Calculated properties

When the (100) YAg2 surface (#139) (7.3 Å slab) is calculated with PET-OMat-S (machine-learned potential), the surface energy σ is 1.18 J/m2.
We ran PBE on the (11-20) ZnGeN2 surface (#160) (9.7 Å slab) and found that its surface energy σ is 1.06 J/m2.
We ran WC on the (100) orthorhombic MgGeN2 surface (10.9 Å slab) (remark: doubtful: it includes the strain energy of another functional's geometry) and found that its surface energy σ is 1.89 J/m2.
We ran PBE on the (110) GaP surface (17.3 Å slab) (remark: doubtful: it includes the strain energy of another functional's geometry) and found that its surface energy σ is 0.75 J/m2. As measured, it has a surface energy of 1.9 J/m² (zinc-blende, (110) face).
When the (001) ZrS2 surface (#14) (6.2 Å slab) is calculated with PBEsol, the surface energy σ is 0.64 J/m2.
We ran PBEsol+D3 on the (11-20) In2AlP3 surface (#156) (4.1 Å slab) (remark: doubtful: it includes the strain energy of another functional's geometry) and found that its surface energy σ is 0.76 J/m2.
When the (11-20) AgAl surface (#166) (10.2 Å slab) is calculated with PET-OMAD-S (machine-learned potential), the surface energy σ is 1.16 J/m2.
When the (10-10) Na2MgSn surface (#194) (4.3 Å slab) is calculated with PBE, the surface energy σ is 0.51 J/m2.
We ran CHGNet 0.3.0+D3(BJ) (machine-learned potential) on the (010) ferroelectric orthorhombic HfO2 surface (15.0 Å slab) and found that its surface energy σ is 1.89 J/m2.
We ran Stillinger-Weber (force field) on the (010) ordered ZnS0.5Se0.5 surface (#26) (20.5 Å slab) and found that its surface energy σ is 0.86 J/m2.
We ran PBE on the (001) ScAu2 surface (#139) (8.8 Å slab) and found that its surface energy σ is 1.38 J/m2.
When the (001) Nb5Se2S2 surface (#12) (6.9 Å slab) is calculated with WC (remark: doubtful: it includes the strain energy of another functional's geometry), the surface energy σ is 0.94 J/m2.
We ran BLYP on the (11-20) ScInO3 surface (#161) (8.1 Å slab) (remark: doubtful: it includes the strain energy of another functional's geometry) and found that its surface energy σ is 1.15 J/m2.
We ran PBE on the (111) Pd surface (13.4 Å slab) (remark: doubtful: it includes the strain energy of another functional's geometry) and found that its surface energy σ is 1.44 J/m2. As measured, Pd (fcc, Fm-3m) has a mean surface energy of 2.1 J/m².
When the (100) surface of PtNiGe2 (Pmn21) (3.6 Å film) is calculated with PBE (remark: doubtful: it includes the strain energy of another functional's geometry), the surface energy σ is 0.81 J/m2.
We ran BLYP on the (010) SnSi3CGe3 surface (#8) (11.4 Å slab) (remark: doubtful: it includes the strain energy of another functional's geometry) and found that its surface energy σ is 0.81 J/m2.
When the (100) ordered ZnS0.4Se0.4Te0.2 surface (#119) (4.0 Å slab) is calculated with PBE, the surface energy σ is 0.23 J/m2.
We ran LDA on the (001) fcc La surface (10.3 Å slab) (remark: doubtful: it includes the strain energy of another functional's geometry) and found that its surface energy σ is 0.88 J/m2.
We ran PBE+D3 on the (0001) A-type Lu2O3 surface (17.3 Å slab) (remark: doubtful: it includes the strain energy of another functional's geometry) and found that its surface energy σ is 1.16 J/m2.
We ran PBE on the (100) IrO2 surface (#136) (13.5 Å slab) (remark: doubtful: it includes the strain energy of another functional's geometry) and found that its surface energy σ is 1.90 J/m2.
When the (100) γ-TiCu surface (6.2 Å slab) is calculated with RPBE, the surface energy σ is 1.82 J/m2.
We ran PBE on the (110) surface of L10 NiZn (P4/mmm) (5.8 Å film) and found that its surface energy σ is 1.55 J/m2.
We ran PBE+D3 on the (110) Cs2LiCl3 surface (#63) (4.2 Å slab) (remark: doubtful: it includes the strain energy of another functional's geometry) and found that its surface energy σ is 0.25 J/m2.
When the (11-20) SrAlSnH surface (#156) (6.7 Å slab) is calculated with PBEsol, the surface energy σ is 0.85 J/m2.
We ran PBEsol on the (110) L21 NbRu2Al surface (6.5 Å slab) and found that its surface energy σ is 2.79 J/m2.
We ran r2SCAN+rVV10 on the (11-20) ordered MgSe0.25Te0.75 surface (#156) (11.3 Å slab) (remark: doubtful: it includes the strain energy of another functional's geometry) and found that its surface energy σ is 0.43 J/m2.
We ran PBE on the (11-20) BiCu surface (#194) (8.8 Å slab) and found that its surface energy σ is 0.53 J/m2.
When the (10-10) surface of ScInN2 (R-3m) (3.8 Å film) is calculated with r2SCAN+D3(BJ), the surface energy σ is 2.13 J/m2.
We ran PBEsol on the (100) surface of Cd3STe2 (I-4m2) (6.8 Å film) (remark: doubtful: it includes the strain energy of another functional's geometry) and found that its surface energy σ is 0.31 J/m2.
When the (0001) W4Re surface (#166) (4.5 Å slab) is calculated with EAM (force field), the surface energy σ is 3.06 J/m2.
We ran PBEsol on the (11-20) surface of Y2Sc2Si3 (P-6m2) (11.8 Å film) and found that its surface energy σ is 1.12 J/m2.
When the (100) surface of TiNbGe2Si2 (C2) (4.3 Å film) is calculated with PBE (remark: doubtful: it includes the strain energy of another functional's geometry), the surface energy σ is 1.38 J/m2.